{"formula": "rhombohedral Cd2Zn3S2Se3", "sg": "R3m, no. 160", "xc": "PET-OMAD-S (machine-learned potential)", "remark": "without LO-TO splitting", "highest Γ-point phonon frequency [cm^-1]": 321}
{"formula": "AgZn2GaSe4", "sg": "I-42m", "case": "-1.2% uniaxial strain along [110]", "xc": "r²SCAN", "remark": "without LO-TO splitting", "highest Γ-point phonon frequency [cm^-1]": 251}
{"formula": "Cs4Cd2SeS3", "sg": "Cm", "xc": "GGA-PBEsol", "mean high-frequency relative permittivity": 4.290, "direction-averaged n(0)": 2.071}
{"formula": "orthorhombic Li3TaSe2Te2", "sg": "Cmm2, no. 35", "case": "+1.5% strain along [010], no Poisson relaxation", "xc": "GGA-PBEsol", "lowest zone-center optical phonon frequency (negative if imaginary) [cm^-1]": 34.87, "mean high-frequency relative permittivity": 3.959, "direction-averaged n(0)": 1.990}
{"formula": "monoclinic NbP2", "sg": "C2/m, no. 12", "case": "+0.5% equibiaxial strain in (001)", "xc": "SCAN+rVV10", "strain-induced change in total energy [meV atom⁻¹]": 0.471, "direction-averaged in-plane stress σ_ip (positive for tension) [GPa]": 1.646}
{"formula": "ZrNi4Ag", "sg": "F-43m", "case": "+1.2% biaxial strain in the (001) plane", "xc": "LDA", "density of states N(E) averaged over approximately E_F ± 0.2 eV [states/eV per atom]": 0.702, "strain-induced change in total energy [meV atom⁻¹]": 4.203, "direction-averaged in-plane stress σ_ip (positive for tension) [GPa]": 4.370}
{"formula": "PtIr3", "sg": "Cmmm", "xc": "r²SCAN", "V/N [A^3/atom]": 14.5}
{"formula": "monoclinic HgSb2F8", "sg": "C2/m, no. 12", "xc": "r²SCAN", "formation enthalpy [eV/atom]": -2.22}
{"formula": "Rb3LaCl6", "sg": "R-3", "xc": "HSE06+BSE", "remark": "doubtful", "lowest direct exciton binding energy [eV]": 2.327, "E_opt (first bright exciton) [eV]": 4.257, "RI at 589 nm (incl. excitons)": 1.693}
{"formula": "tetragonal TaPb2CGe2", "sg": "I-4m2, no. 119", "xc": "HSE", "formation enthalpy [eV/atom]": 1.06}
{"formula": "monoclinic CaMgIn4O8", "sg": "Pm, no. 6", "xc": "SevenNet-0+D3(BJ) (machine-learned potential)", "remark": "doubtful: it relaxed to a cell whose proportions differ from the given one's by over 8%", "formation enthalpy [eV/atom]": -1.91}
{"formula": "hexagonal Sc2Te", "sg": "P63mc, no. 186", "xc": "MACE-MPA-0 (machine-learned potential)", "lowest zone-center optical phonon frequency (negative if imaginary) [cm^-1]": 48.35}
{"formula": "tetragonal K3RbMg4Bi4", "sg": "I4mm, no. 107", "xc": "GGA-PBEsol", "bulk modulus B [GPa]": 21}
{"formula": "rhombohedral CaMnF6", "sg": "R-3, no. 148", "case": "+1.5% equibiaxial strain in (0001)", "xc": "GGA-PBEsol", "lowest zone-center optical phonon frequency (negative if imaginary) [cm^-1]": 68.05}
{"formula": "orthorhombic Ba2TiOS3", "sg": "Immm, no. 71", "xc": "HSE", "V/N [A^3/atom]": 22.3}
{"formula": "tetragonal Mg2CdZnO4", "sg": "P-4m2, no. 115", "xc": "LDA", "lowest zone-center optical phonon frequency (negative if imaginary) [cm^-1]": 79.52}